compound  symmetry  system  measured  functional  result
tetragonal lanthanum actinium antimonide (La3AcSb2)  P-4m2  -  -  PBEsol  density 7.46 g cm⁻³; DOS at EF 1.11 per eV per atom
rhombohedral potassium sodium zinc phosphide (K2Na2ZnP2)  R-3m  -  -  r2SCAN+rVV10  density 2.04 g cm⁻³; formation energy ΔEcp relative to the most competing phases 34 meV per atom; energy of cohesion 2.32 eV atom⁻¹
half-Heusler VFeSb  -  -  -  PBEsol  density 8.11 g cm⁻³
rhombohedral Ag-Ga-Al compound AgGaAl6  R-3m  -  -  r2SCAN  density 4.35 g cm⁻³; formation energy ΔEcp relative to the most competing phases 31 meV per atom; energy of cohesion 3.39 eV atom⁻¹; DOS at EF 0.36 per eV per atom
tetragonal iron palladium hydride (FePdH2)  P-4m2  -  -  r2SCAN  density 7.76 g cm⁻³; formation energy ΔEcp relative to the most competing phases 116 meV per atom; energy of cohesion 3.30 eV atom⁻¹; DOS at EF 0.21 per eV per atom
rhombohedral MoTeO6  R-3  -  -  r2SCAN+rVV10  density 5.64 g cm⁻³; formation energy ΔEcp relative to the most competing phases 53 meV per atom; energy of cohesion 4.70 eV atom⁻¹
tetragonal Na2MgSiSe4  I-42m  -  -  r2SCAN+rVV10  density 3.76 g cm⁻³; formation energy ΔEcp relative to the most competing phases 16 meV per atom; energy of cohesion 3.57 eV atom⁻¹
orthorhombic VO(OH)2  Amm2  -  VO(OH)2 (duttonite, C2/c): density 3.24 g/cm³  r2SCAN+D4  density 3.36 g cm⁻³; formation energy ΔEcp relative to the most competing phases 6 meV per atom
orthorhombic NaOsO2Cl2  Amm2  -  -  r2SCAN  density 4.83 g cm⁻³; formation energy ΔEcp relative to the most competing phases 41 meV per atom; energy of cohesion 4.21 eV atom⁻¹; DOS at EF 0.23 per eV per atom
orthorhombic barium tin hydride (Ba3SnH2)  Cmcm  -  -  r2SCAN  density 4.48 g cm⁻³; formation energy ΔEcp relative to the most competing phases 37 meV per atom; energy of cohesion 3.01 eV atom⁻¹
cubic TiAl3  -  -  TiAl3 (I4/mmm): density 3.4 g/cm³  r2SCAN  density 3.44 g cm⁻³; formation energy ΔEcp relative to the most competing phases 32 meV per atom; DOS at EF 0.55 per eV per atom
SrZn2P2  P-3m1  -  -  r2SCAN  density 4.55 g cm⁻³; formation energy ΔEcp relative to the most competing phases -98 meV per atom; energy of cohesion 3.14 eV atom⁻¹
Cs2PbAs2  Ibam  -  -  r2SCAN+rVV10  density 5.07 g cm⁻³; formation energy ΔEcp relative to the most competing phases 95 meV per atom; energy of cohesion 2.61 eV atom⁻¹
hexagonal thallium platinum selenide (TlPt2Se3)  P63mc  -  -  r2SCAN  density 9.40 g cm⁻³; formation energy ΔEcp relative to the most competing phases -59 meV per atom; energy of cohesion 4.03 eV atom⁻¹
tetragonal magnesium ruthenium phosphide (MgRu2P2)  I4/mmm  -  -  r2SCAN  density 6.48 g cm⁻³; formation energy ΔEcp relative to the most competing phases -54 meV per atom; energy of cohesion 4.94 eV atom⁻¹; DOS at EF 0.38 per eV per atom
monoclinic Ge7Sb2Se10  Cm  -  -  rev-vdW-DF2  density 5.60 g cm⁻³
CsNb2HO5  P41212  no spin  -  r2SCAN  density 4.66 g cm⁻³; energy of cohesion 5.78 eV atom⁻¹
tetragonal Ti-Zn-Al compound TiZnAl2  I-4m2  -  -  r2SCAN  density 4.51 g cm⁻³; energy of cohesion 3.62 eV atom⁻¹; DOS at EF 0.58 per eV per atom
orthorhombic ZnBe2I4Br2  Ibam  -  -  r2SCAN+rVV10  density 4.14 g cm⁻³; formation energy ΔEcp relative to the most competing phases 26 meV per atom; energy of cohesion 2.82 eV atom⁻¹
monoclinic LiMoO3(OH)·H2O  P21  -  -  r2SCAN+rVV10  density 3.36 g cm⁻³; formation energy ΔEcp relative to the most competing phases 31 meV per atom; energy of cohesion 4.57 eV atom⁻¹
tetragonal lithium lead tin sulfide (Li2PbSnS4)  I-42m  -  -  r2SCAN+rVV10  density 4.44 g cm⁻³; formation energy ΔEcp relative to the most competing phases 19 meV per atom; energy of cohesion 3.71 eV atom⁻¹
Tc2BH  R-3m  -  -  r2SCAN  density 9.43 g cm⁻³; energy of cohesion 5.43 eV atom⁻¹; DOS at EF 0.332 per eV per atom
CaTe  Pm-3m  -  CaTe (B1, Fm-3m): density 4.33 g/cm³; CaTe (Fm-3m): cohesive energy 662 kJ/mol (heats of formation)  r2SCAN+rVV10  density 4.70 g cm⁻³; formation energy ΔEcp relative to the most competing phases 348 meV per atom; energy of cohesion 3.94 eV atom⁻¹
Sr3Au2O6  Amm2  -  -  r2SCAN  density 6.83 g cm⁻³; formation energy ΔEcp relative to the most competing phases 57 meV per atom; energy of cohesion 4.50 eV atom⁻¹